Formula & Space group & Method & Result \\
\hline
orthorhombic Mg$_{2}$IrZn & Cmcm, #63 & DFT-r2SCAN & 5d-projected electron count per Ir site in the occupied bands 8.7; iridium 5d band centre (filled states only, Fermi level at zero) -2.39 eV; 3d-projected electron count per Zn site in the occupied bands 10; zinc 3d band centre (filled states only, Fermi level at zero) -7.61 eV \\
triclinic KLi$_{3}$SiS$_{4}$ & P$\bar{1}$, #2 & DFT-r2SCAN & 3p-projected electron count per K site in the occupied bands 6.0; barycentre of the filled part of the K 3p band referenced to the valence band edge E$_{v}$ -12.87 eV; 3p-projected electron count per Si site in the occupied bands 2.2; 3p-projected electron count per S site in the occupied bands 5.1; barycentre of the filled part of the S 3p band referenced to the valence band edge E$_{v}$ -1.66 eV \\
rhombohedral Cs$_{6}$SnCl$_{8}$ & R$\bar{3}$, #148 & r2SCAN+rVV10 & 5p-projected electron count per Cs site in the occupied bands 6.0; barycentre of the filled part of the Cs 5p band referenced to the valence band edge E$_{v}$ -7.25 eV; 5s-projected electron count per Sn site in the occupied bands 1.9; barycentre of the filled part of the Sn 5s band referenced to the valence band edge E$_{v}$ -4.29 eV; 5p-projected electron count per Sn site in the occupied bands 1.3; 3p-projected electron count per Cl site in the occupied bands 5.7 \\
LiLa2SbO6 & P21/c & DFT-r2SCAN & 5p-projected electron count per Sb site in the occupied bands 1.0; barycentre of the filled part of the Sb 5p band referenced to the valence band edge E$_{v}$ -3.91 eV; 2p-projected electron count per O site in the occupied bands 4.9; barycentre of the filled part of the O 2p band referenced to the valence band edge E$_{v}$ -1.58 eV \\
triclinic C$_{6}$H$_{12}$N$_{2}$O$_{3}$ & P$\bar{1}$, #2 & r2SCAN+rVV10 & 2p-projected electron count per C site in the occupied bands 2.6; barycentre of the filled part of the C 2p band referenced to the valence band edge E$_{v}$ -4.86 eV; 1s-projected electron count per H site in the occupied bands 0.6; barycentre of the filled part of the H 1s band referenced to the valence band edge E$_{v}$ -5.34 eV; 2p-projected electron count per O site in the occupied bands 4.8; barycentre of the filled part of the O 2p band referenced to the valence band edge E$_{v}$ -3.03 eV \\
orthorhombic Ca$_{3}$NiCu$_{2}$ & Pnma, #62 & DFT-r2SCAN & 3d-projected electron count per Ni site in the occupied bands 9.1; nickel 3d band centre (filled states only, Fermi level at zero) -1.48 eV; 3d-projected electron count per Cu site in the occupied bands 9.9; copper 3d band centre (filled states only, Fermi level at zero) -2.96 eV \\
tetragonal Cs$_{2}$WOF$_{5}$ & I4mm, #107 & r2SCAN+U & 2p-projected electron count per F site in the occupied bands 5.6; barycentre of the filled part of the F 2p band referenced to the valence band edge E$_{v}$ -4.67 eV \\
Am6TeO12 & R-3 & DFT-r2SCAN & 6d-projected electron count per Am site in the occupied bands 1.1; barycentre of the filled part of the Am 6d band referenced to the valence band edge E$_{v}$ -4.81 eV; 5f-projected electron count per Am site in the occupied bands 6.3; barycentre of the filled part of the Am 5f band referenced to the valence band edge E$_{v}$ -0.89 eV; 5s-projected electron count per Te site in the occupied bands 0.8; barycentre of the filled part of the Te 5s band referenced to the valence band edge E$_{v}$ -11.53 eV \\
Cs2TlI3 & Immm & r2SCAN+rVV10 & 5p-projected electron count per Cs site in the occupied bands 6.0; barycentre of the filled part of the Cs 5p band referenced to the valence band edge E$_{v}$ -7.26 eV; 6s-projected electron count per Tl site in the occupied bands 2.0; barycentre of the filled part of the Tl 6s band referenced to the valence band edge E$_{v}$ -3.75 eV; 6p-projected electron count per Tl site in the occupied bands 0.9; 5p-projected electron count per I site in the occupied bands 5.6 \\
tetragonal Ti$_{2}$Ni$_{2}$Sn & P4$_{2}$/mnm, #136 & DFT-r2SCAN & 5p-projected electron count per Sn site in the occupied bands 3.2; tin 5p band centre (filled states only, Fermi level at zero) -3.71 eV \\
monoclinic Na$_{3}$PaSn$_{2}$Se$_{6}$ & C2/m, #12 & r2SCAN+rVV10 & 4p-projected electron count per Se site in the occupied bands 4.6; barycentre of the filled part of the Se 4p band referenced to the valence band edge E$_{v}$ -2.46 eV \\
Rb2BaPu3O12 & P-1 & r2SCAN+U & 4p-projected electron count per Rb site in the occupied bands 6.0; barycentre of the filled part of the Rb 4p band referenced to the valence band edge E$_{v}$ -9.26 eV; 5p-projected electron count per Ba site in the occupied bands 5.9; barycentre of the filled part of the Ba 5p band referenced to the valence band edge E$_{v}$ -10.91 eV; 6d-projected electron count per Pu site in the occupied bands 1.6; barycentre of the filled part of the Pu 6d band referenced to the valence band edge E$_{v}$ -3.53 eV \\
triclinic C$_{16}$H$_{17}$N$_{3}$O$_{4}$ & P$\bar{1}$, #2 & r2SCAN+rVV10 & 2p-projected electron count per C site in the occupied bands 2.8; barycentre of the filled part of the C 2p band referenced to the valence band edge E$_{v}$ -4.79 eV; 1s-projected electron count per H site in the occupied bands 0.7; barycentre of the filled part of the H 1s band referenced to the valence band edge E$_{v}$ -5.78 eV; 2p-projected electron count per O site in the occupied bands 4.6; barycentre of the filled part of the O 2p band referenced to the valence band edge E$_{v}$ -3.67 eV \\
PuPb2 & I41/amd & DFT-r2SCAN & 6d-projected electron count per Pu site in the occupied bands 2.3; plutonium 6d band centre (filled states only, Fermi level at zero) -2.88 eV; 5f-projected electron count per Pu site in the occupied bands 5.5; plutonium 5f band centre (filled states only, Fermi level at zero) -0.88 eV; 6s-projected electron count per Pb site in the occupied bands 1.5; lead 6s band centre (filled states only, Fermi level at zero) -8.46 eV \\
cubic Ba$_{2}$NdNbO$_{6}$ & Fm$\bar{3}$m, #225 & DFT-r2SCAN & 2p-projected electron count per O site in the occupied bands 5.0; barycentre of the filled part of the O 2p band referenced to the valence band edge E$_{v}$ -1.56 eV \\
tetragonal Ba$_{2}$ScHO$_{3}$ & P4/nmm, #129 & DFT-r2SCAN & 1s-projected electron count per H site in the occupied bands 1.6; barycentre of the filled part of the H 1s band referenced to the valence band edge E$_{v}$ -0.87 eV \\
monoclinic BaSr$_{7}$Cu$_{3}$Co$_{5}$O$_{24}$ & Cm, #8 & r2SCAN+U & 5p-projected electron count per Ba site in the occupied bands 5.9; barium 5p band centre (filled states only, Fermi level at zero) -9.93 eV; 3d-projected electron count per Cu site in the occupied bands 8.9; copper 3d band centre (filled states only, Fermi level at zero) -3.44 eV; 3d-projected electron count per Co site in the occupied bands 6.8; cobalt 3d band centre (filled states only, Fermi level at zero) -4.81 eV \\
C19H12INO & P21 & r2SCAN+rVV10 & 2p-projected electron count per C site in the occupied bands 2.8; barycentre of the filled part of the C 2p band referenced to the valence band edge E$_{v}$ -4.86 eV; 1s-projected electron count per H site in the occupied bands 0.7; barycentre of the filled part of the H 1s band referenced to the valence band edge E$_{v}$ -5.88 eV; 2p-projected electron count per O site in the occupied bands 4.5; barycentre of the filled part of the O 2p band referenced to the valence band edge E$_{v}$ -2.37 eV \\
monoclinic PbFe$_{3}$(CO$_{3}$)$_{4}$ & C2, #5 & r2SCAN+U & 6s-projected electron count per Pb site in the occupied bands 1.9; barycentre of the filled part of the Pb 6s band referenced to the valence band edge E$_{v}$ -6.28 eV; 6p-projected electron count per Pb site in the occupied bands 0.8; barycentre of the filled part of the Pb 6p band referenced to the valence band edge E$_{v}$ -5.60 eV; 3d-projected electron count per Fe site in the occupied bands 6.2; barycentre of the filled part of the Fe 3d band referenced to the valence band edge E$_{v}$ -3.35 eV \\
rhombohedral Ba$_{8}$PN$_{3}$I$_{4}$ & R$\bar{3}$m, #166 & r2SCAN+rVV10 & 5p-projected electron count per I site in the occupied bands 5.7; barycentre of the filled part of the I 5p band referenced to the valence band edge E$_{v}$ -3.47 eV \\
tetragonal La$_{2}$MgPt$_{4}$Sb$_{3}$ & P$\bar{4}$m2, #115 & DFT-r2SCAN & 5s-projected electron count per Sb site in the occupied bands 1.5; antimony 5s band centre (filled states only, Fermi level at zero) -10.42 eV; 5p-projected electron count per Sb site in the occupied bands 3.5; antimony 5p band centre (filled states only, Fermi level at zero) -4.10 eV \\
Sr2AsN2 & C2/m & DFT-r2SCAN & 4s-projected electron count per As site in the occupied bands 1.8; barycentre of the filled part of the As 4s band referenced to the valence band edge E$_{v}$ -9.40 eV; 4p-projected electron count per As site in the occupied bands 4.9; barycentre of the filled part of the As 4p band referenced to the valence band edge E$_{v}$ -1.28 eV; 2p-projected electron count per N site in the occupied bands 3.5; barycentre of the filled part of the N 2p band referenced to the valence band edge E$_{v}$ -7.10 eV \\
Ga4Te3 & Pnnm & r2SCAN+rVV10 & 4s-projected electron count per Ga site in the occupied bands 1.3; barycentre of the filled part of the Ga 4s band referenced to the valence band edge E$_{v}$ -5.82 eV; 4p-projected electron count per Ga site in the occupied bands 1.8; 5s-projected electron count per Te site in the occupied bands 1.7; barycentre of the filled part of the Te 5s band referenced to the valence band edge E$_{v}$ -11.45 eV; 5p-projected electron count per Te site in the occupied bands 4.2 \\
Rb2K5Au3O2 & I4/mmm & DFT-r2SCAN & 2p-projected electron count per O site in the occupied bands 5.4; barycentre of the filled part of the O 2p band referenced to the valence band edge E$_{v}$ -0.42 eV \\
Ba6AgSe2I3 & C2/m & r2SCAN+rVV10 & 5p-projected electron count per I site in the occupied bands 5.7; iodine 5p band centre (filled states only, Fermi level at zero) -5.40 eV \\
Sc3GeN & Pm-3m & DFT-r2SCAN & 2p-projected electron count per N site in the occupied bands 4.2; nitrogen 2p band centre (filled states only, Fermi level at zero) -4.93 eV \\
CuMg14VO16 & Pmmm & r2SCAN+U & 3d-projected electron count per Cu site in the occupied bands 9.6; copper 3d band centre (filled states only, Fermi level at zero) -1.96 eV; 3d-projected electron count per V site in the occupied bands 3.3; vanadium 3d band centre (filled states only, Fermi level at zero) -2.50 eV; 2p-projected electron count per O site in the occupied bands 5.5; oxygen 2p band centre (filled states only, Fermi level at zero) -5.04 eV \\
Mg3Zn2In2 & C2/m & DFT-r2SCAN & 3d-projected electron count per Zn site in the occupied bands 10; zinc 3d band centre (filled states only, Fermi level at zero) -7.70 eV; 5s-projected electron count per In site in the occupied bands 1.6; indium 5s band centre (filled states only, Fermi level at zero) -5.48 eV; 5p-projected electron count per In site in the occupied bands 3.1; indium 5p band centre (filled states only, Fermi level at zero) -2.90 eV \\
orthorhombic Y$_{2}$PdGe$_{3}$ & Pmm2, #25 & DFT-r2SCAN & 4d-projected electron count per Y site in the occupied bands 2.0; yttrium 4d band centre (filled states only, Fermi level at zero) -2.65 eV; 4d-projected electron count per Pd site in the occupied bands 9.3; palladium 4d band centre (filled states only, Fermi level at zero) -3.73 eV; 4s-projected electron count per Ge site in the occupied bands 1.3; germanium 4s band centre (filled states only, Fermi level at zero) -9.20 eV \\
AgBrCl2 & R-3m & r2SCAN+rVV10 & 4d-projected electron count per Ag site in the occupied bands 9.9; barycentre of the filled part of the Ag 4d band referenced to the valence band edge E$_{v}$ -2.37 eV; 4p-projected electron count per Br site in the occupied bands 4.9; barycentre of the filled part of the Br 4p band referenced to the valence band edge E$_{v}$ -2.30 eV; 3p-projected electron count per Cl site in the occupied bands 5.4; barycentre of the filled part of the Cl 3p band referenced to the valence band edge E$_{v}$ -3.49 eV \\
orthorhombic Ti$_{3}$GaAl$_{2}$ & Cmmm, #65 & DFT-r2SCAN & 3d-projected electron count per Ti site in the occupied bands 3.0; titanium 3d band centre (filled states only, Fermi level at zero) -1.40 eV; 4s-projected electron count per Ga site in the occupied bands 1.1; gallium 4s band centre (filled states only, Fermi level at zero) -6.92 eV; 4p-projected electron count per Ga site in the occupied bands 2.5; gallium 4p band centre (filled states only, Fermi level at zero) -3.11 eV \\
cubic Sr2CoTaO6 & Fm-3m & r2SCAN+U & 3d-projected electron count per Co site in the occupied bands 7.1; barycentre of the filled part of the Co 3d band referenced to the valence band edge E$_{v}$ -2.23 eV; 5d-projected electron count per Ta site in the occupied bands 2.5; barycentre of the filled part of the Ta 5d band referenced to the valence band edge E$_{v}$ -3.86 eV; 2p-projected electron count per O site in the occupied bands 5.1; barycentre of the filled part of the O 2p band referenced to the valence band edge E$_{v}$ -2.43 eV \\